DFT results

DFT-r2SCAN predicts that pyrite-type GeO2 has a G of 171 GPa and a Young's modulus of elasticity of 426 GPa. In the lab, GeO2 (amorphous, glass) shows a Young's modulus of 43.3 GPa. In the lab, GeO2 (rutile structure, P42/mnm) shows a shear modulus of 150.8 GPa (298 K, isotropic average).
DFT-r2SCAN predicts that β-PtO2 in Pnnm has a G of 99 GPa and a Young's modulus of elasticity of 261 GPa.
r2SCAN+U predicts that rhombohedral BO3W in R-3c, #167 has a G of 73 GPa and a Young's modulus of elasticity of 195 GPa.
r2SCAN+rVV10 predicts that orthorhombic As3LiSi2 in Cmc21, #36 has a G of 32 GPa and a Young's modulus of elasticity of 80 GPa.